- AgPt (P4/mmm, no. 123): DFT (LDA) calculated bandgap energy 0.0 eV
- C10H12N2 (Cc, no. 9): evGW@r²SCAN calculated bandgap energy 5.7 eV
- Cu4AlInS6 (Cm, no. 8), +2% strain along [001], no Poisson relaxation: DFT (LDA) calculated bandgap energy 0.0 eV
- LuNiPb (P63mc): DFT-PBEsol calculated bandgap energy 0.0 eV
- Hf2PtSe3Te3 (Cm, no. 8), +1.6% strain along [100], no Poisson relaxation: r²SCAN+D3(BJ) calculated bandgap energy 0.5 eV
- W3MoO12 (I4mm, no. 107), +2.4% strain along [100], no Poisson relaxation: DFT-HSE06 calculated bandgap energy 1.4 eV
- TiPdGe (Pnma, no. 62), +1% strain applied along the [001] axis: DFT (LDA) calculated bandgap energy 0.0 eV
- V4TiC5 (R-3m, no. 166): MN15-L calculated bandgap energy 0.0 eV
- MgSn5O6 (P4mm), at 3 GPa: rev-vdW-DF2 calculated bandgap energy 0.3 eV
- W3NP (I4/mcm): DFT-HSE06 calculated bandgap energy 0.0 eV
- ZrTiSnS6 (R-3, no. 148), R-3 configuration, 0% heteroatomic pairs: rev-vdW-DF2 calculated bandgap energy 0.3 eV
- CuAl (Pm-3m, no. 221): rSCAN calculated bandgap energy 0.0 eV [lab value: CuAl (body-centered orthorhombic): band gap = 0 eV (metallic, no gap)]
- Y6IrO12 (R-3, no. 148): DFT-HSE06 calculated bandgap energy 2.0 eV
- 4H-Ge, +3% strain along [0001], no Poisson relaxation: HSEsol calculated bandgap energy 0.3 eV
- MnNi5Ga4 (P4/mmm, no. 123): HSEsol calculated bandgap energy 0.0 eV
- In3Se4 (R-3m, no. 166), -2.4% strain applied along the [1-100] axis: HSE12s calculated bandgap energy 0.0 eV [lab value: In3Se4 (phase not stated): optical gap = 0.55 eV (approximate, self-doped n-type)]
- Si3N (Cmmm, no. 65): DFT (LDA) calculated bandgap energy 0.0 eV
- LuAu2 (Cmmm), on the lattice of UAu2: WC calculated bandgap energy 0.0 eV
- TiV3S2Se4Te2 (P3m1, no. 156): SOGGA calculated bandgap energy 0.0 eV
- rock-salt SrO (Fm-3m), +3% biaxial strain in the (110) plane, other dimensions held: DFT-HSE06 calculated bandgap energy 4.7 eV [lab value: unstrained SrO (Fm-3m): band gap = 5.8 eV]
- HfAu4 (I4/m, no. 87): DFT (LDA) calculated bandgap energy 0.0 eV
- La2TaNbO8 (C2, no. 5), (100) biaxial strain, ε = +1.6%: TASK calculated bandgap energy 5.0 eV
- Ga2SeS (R3m): LDA (VWN) calculated bandgap energy 1.0 eV
- RuPt (Pm-3m, no. 221), using the RuAl cell parameters: DFT-HSE06 calculated bandgap energy 0.0 eV